Q: What does r²SCAN+rVV10 give for ZnTi2Br4 in C2/m, monoclinic (in the unit cell of Ti2HgBr4)?
A: The mean distance to the nearest neighbour is 2.713 Å and the mean distance from the Zn site to its 10 nearest neighbours is 3.775 Å.